DFT results

Calculations on the LaMg₂(100) [Fd3̄m]/RuSe₂(100) [Pa3̄] interface with r2SCAN+rVV10 with HSE06 band edges (remark: this method failed a lab check: a barrier's change between two metals on one substrate) yield a ΦBn of 0.13 eV and a ΦBp of 1.10 eV. Calculations on the 4H-SiC–a-Hf₀.₇Nb₀.₃O₂.₁₅ interface with DFT-r2SCAN (remark: a learned potential made the glass) yield a volumetric mass density of the gate dielectric of 6.939 g/cm³ and a high-frequency dielectric constant of the insulator of 4.020. With r2SCAN with HSE06 band edges, we obtain for the CuSe₂/ZnO(0001̄) metal-semiconductor junction (remark: this method failed its lab check) a ΦBn of 1.63 eV and a ΦBp of 0.86 eV. Calculations on Ta on CdSe(000-1) with DFT-r2SCAN yield an energy per unit interface area of 0.07 J m-2. With r2SCAN+rVV10, we obtain for NbAs₂(001) [C2/m] on a SrHfO₃(001) [Pnma] substrate (remark: this method failed a lab check: work of separation) a W_sep of 1.96 J m-2. With a dielectric-dependent hybrid + spin-orbit coupling, we obtain for SrZr0.75Sn0.25O3/BiScO3 on BiScO3(001) a valence band offset ΔEv (positive if lower in BiScO₃) of -1.391 eV, a computed bandgap of SrZr₀.₇₅Sn₀.₂₅O₃ of 6.402 eV and a computed bandgap of BiScO₃ of 3.488 eV. Calculations on the W(110) [Im3̄m]/GaTe(201̄) [C2/m] interface with r2SCAN+rVV10 with HSE06 band edges (remark: this method failed a lab check: a barrier's change between two metals on one substrate) yield a ΦBn of 1.13 eV and a ΦBp of 0.52 eV. With r2SCAN+rVV10, we obtain for TiGe₂(001) [Fddd] on a Zr₂N₂S(0001) [P6₃/mmc] substrate (remark: this method failed a lab check: work of separation) a W_sep of 1.42 J m-2. Calculations on the Ti₅Si₃/Si(110) metal-semiconductor junction, with segregated Sr with r2SCAN with HSE06 band edges (remark: this method failed its lab check) yield a ΦBn of 0.19 eV and a ΦBp of 0.93 eV. Calculations on NbAs(101) [I4₁md] on a SiC(110) [F4̄3m] substrate with r2SCAN+rVV10 (remark: this method failed a lab check: work of separation) yield a W_sep of 2.67 J m-2. Calculations on the Ru₂Si/InP(110) metal-semiconductor junction with r2SCAN with HSE06 band edges (remark: this method failed a lab check: a barrier's change between two contacts on one III–V crystal; this method failed a lab check: a barrier's change between two nitrides or other such compounds on Si or Ge) yield a ΦBn of 0.19 eV and a ΦBp of 1.15 eV. With r2SCAN+rVV10 with HSE06 band edges, we obtain for MgV₂O₆(001) [C2/m] with a CdS(112̄0) [P6₃mc] overlayer a valence band offset ΔEv (positive if lower in MgV₂O₆) of 1.22 eV and a conduction band offset ΔEc (positive if lower in MgV₂O₆) of -0.57 eV. With r2SCAN+rVV10, we obtain for HfB₂(101̄1) [P6/mmm] on a BaAg₂(112) [Imma] substrate a W_sep of 1.86 J m-2, a shortest interatomic distance across the interface of 2.41 Å and a contact potential across the interface of 1.56 eV. Calculations on a Sn(100) contact to monolayer SnS₂ with r2SCAN+rVV10 yield a work of separation without relaxation of 0.431 J m-2, an interlayer spacing at the contact of 3.042 Å, a contact work function of 4.170 eV and a vacuum level shift on adding the 2D layer of 0.987 eV. Calculations on the Nb₄N₅/diamond(111) metal-semiconductor junction with DFT-r2SCAN yield an energy per unit interface area of 4.24 J m-2. With r2SCAN with HSE06 band edges, we obtain for the Zr₃Ir/Ge(001) metal-semiconductor junction (remark: this method failed its lab check) a ΦBn of 0.33 eV and a ΦBp of 0.32 eV. Calculations on P42/nmc HfO2(100) on F-43m DyNiSb(110) with r2SCAN+rVV10 with HSE06 band edges (remark: 4f levels left out) yield a valence band offset ΔEv (positive if lower in DyNiSb) of -4.52 eV and a conduction band offset ΔEc (positive if lower in DyNiSb) of 1.36 eV. With r2SCAN with HSE06 band edges, we obtain for crystalline Re₃Ni on a-ZrO₂, with 2 interfacial O atoms per nm² (remark: a learned potential made the glass; doubtful) a ΦBp of 3.526 eV. With r2SCAN+rVV10, we obtain for Ti₂AlC(0001) [P6₃/mmc] on a Cr₃C(010) [Pnma] substrate a W_sep of 5.64 J m-2, a shortest interatomic distance across the interface of 2.50 Å and a contact potential across the interface of 0.05 eV. Calculations on Pb₃Ti on a-SiO₂ with DFT-r2SCAN (remark: a learned potential made the glass) yield an eWF of 3.973 eV, a work function of the metal surface exposed by separating the interface of 3.946 eV and an ideal work of separation with unrelaxed surfaces of 0.075 J m-2. Calculations on Sn impurity on a mixed (Ge,Si) site at the interface between CoSi₂(001) and Si₀.₅Ge₀.₅(001) (0.81×10¹⁴ per cm²) with DFT-r2SCAN (remark: an idealized interface; this method failed its lab check) yield a dopant-induced shift of the electron Schottky barrier of 0.00 eV. Calculations on the Yb₃Si₅/InP(001) metal-semiconductor junction with r2SCAN with HSE06 band edges (remark: this method failed a lab check: a barrier's change between two contacts on one III–V crystal; this method failed a lab check: a barrier's change between two nitrides or other such compounds on Si or Ge) yield a ΦBn of 0.32 eV and a ΦBp of 1.01 eV. Calculations on NiZr on a-HfO₂ with r2SCAN with HSE06 band edges (remark: a learned potential made the glass; doubtful) yield a ΦBp of 4.223 eV. Calculations on the 4H-SiC–a-Ba₀.₅Ta₀.₅O₁.₂₇N₀.₃₂ interface with dielectric-dependent PBE0 (remark: a learned potential made the glass) yield a computed energy gap of the insulator of 5.071 eV.